NiAs-type BaO (P6_3/mmc, hexagonal), -2.4% uniaxial strain along [1-100] by rigid-ion Morse (force field) → wavenumber of the lowest-lying optical phonon at the Brillouin zone centre (negative if imaginary) 84.48 1/cm
CuAl3As2S2 (P-4m2) by MACE-MPA-0 (machine-learned potential) → cell volume per atom 21 A^3/atom
AuGeAs2 (C2/m), +3% biaxial strain in the (100) plane, other dimensions held by r2SCAN+SOC → computed bandgap energy 0.0 eV
triclinic ZrHfPb2O6 (P1, triclinic) by r²SCAN (remark: doubtful: the cells may differ in a second way, such as a distortion that only some of them made, so their differences needn't come from the stated change) → mixing energy relative to PbZrO3 and PbHfO3 in the Cm structure -1.179 meV atom⁻¹
rhombohedral SnLa2Se (R-3m, rhombohedral) by GGA-PBEsol (remark: without LO-TO splitting) → highest-frequency Γ mode without LO–TO splitting 151 1/cm
orthorhombic GaMg2In3Pd6 (Cmmm, orthorhombic) by GGA-PBEsol → incompressibility 130 GPa
monoclinic FrBrCl (C2/m, monoclinic), at 4 GPa by r²SCAN → lattice parameter a 20.90 Å, b 4.540 Å, cell parameter along the c axis 4.539 Å, ρ 5.346 g/cm3, mean nearest-neighbor separation 2.830 Å, smallest first-neighbour distance of chlorine 2.759 Å
SrZn2 (Cmmm) by LDA → computed bandgap energy 0.0 eV